Calculations on a Ga atom (bonded to 4 O; 2.71 Å from the defect) at interstitial H (charge -1; as a hydroxyl; nearest metals Ga at 2.5 Å, Ga at 2.7 Å, In at 2.8 Å, Ga at 3.2 Å and Zn at 3.2 Å) in InGaZnO4 with an amorphous structure with r²SCAN (remark: not checked against measurements; a learned potential made the glass; it may ionize in a larger cell; metals trap two of the electrons, and in HSE06 such forms are almost never as stable as charge +1; includes a lasting rearrangement of the glass; without the cell's charged background, about 0.2 eV higher per unit of positive charge; with the core hole its sign may differ) yield a Ga 1s XPS binding energy shift (initial-state approximation) referenced to the mean of all Ga sites in the defect-free film of 0.28 eV and a Ga 1s binding energy shift in the initial-state approximation, relative to the same atom without the defect of 0.17 eV.